Calculated properties

compound & symmetry & system & functional & remark & result \\
\hline
Br₃Cd & C2 & - & DFT-HSE06 & - & computed lowest direct band-gap energy E_dir 3.640 eV \\
AgF₄Sc & P4/mmm & - & DFT-HSE06 & - & computed bandgap energy 4.7 eV \\
Ba₂CrNbO₂S₄ & I4/mmm & - & HISS & not the ground state; doubtful: the cell and its end members may not have kept one structure & mixing enthalpy with respect to Fm3̄m Ba₂CrNbO₆ and Fm3̄m Ba₂CrNbS₆ 45.81 meV per atom \\
Ba₄CuPt₂Sb₄Zn & Imm2 & -3% strain along [001], no Poisson relaxation & PET-OMat-S (machine-learned potential) & without LO-TO splitting & highest-frequency Γ mode without LO–TO splitting 191 cm^-1 \\
AlGaO₄S₂Y₂ & I4mm & - & DFT-PBEsol & - & formation energy -2.6 eV atom⁻¹ \\
Ag₂HPS₄ & P1 & - & sX-LDA & - & computed bandgap energy 2.6 eV \\
Al₄Au₄HfZr₃ & Imm2 & - & DFT-r2SCAN & doubtful: the cells may differ in a second way, such as a distortion that only some of them made, so their differences needn't come from the stated change & mean nearest-neighbour distance 2.665 Å \\
Al₄InSb₅ & I4̄m2 & -0.8% isotropic strain within the (001) plane & DFT-PBEsol & - & computed bandgap energy 1.0 eV \\